First-principles data

When a P_O center (3-fold site) in LaSc2RuO6 [No. 146] (1 in 24) is calculated with PBE, the total magnetization of the cell is 4.992 μB and the maximum site-projected spin moment is 0.913 μB.

We ran vdW-DF-cx on a P_O center (site 1 of 2) in MnCr2O4 [No. 109] (1 in 16) and found that its total magnetization of the cell is 1 μB and its maximum site-projected spin moment is 4.266 μB.

We ran r2SCAN on the (010) surface of Sc4AlInN6 [C2/m] (9.4 Å film) and found that its ionization potential (IP) is 3.62 eV.

When BaSrTiO4 [No. 107] is calculated with rigid-ion Morse (force field), the single-crystal elastic constant C44 is 36.51 GPa, the Poisson's ratio from the Hill-averaged bulk and shear moduli is 0.300, the polycrystalline longitudinal elastic wave velocity vl is 5.616 km s⁻¹, the transverse wave speed cT in a polycrystalline solid is 3.003 km s⁻¹ and the ΘD (elastic) is 408.6 K.